DFT results

We ran r2SCAN meta-GGA on an O atom (bonded to 2 In and 1 Ga; 3.03 Å from the defect) at interstitial H (charge -1; as H on metal; nearest metals In at 1.7 Å, Ga at 2.4 Å, In at 2.6 Å, In at 3.1 Å and In at 3.2 Å) in amorphous InGaZnO4 (remark: such values missed their lab check; a learned potential made the glass; usually not the lowest form at this charge) and found that its ¹⁷O quadrupole coupling C_Q (eQV_zz/h) is 3.28 MHz and its asymmetry parameter η of the electric field gradient tensor is 0.55.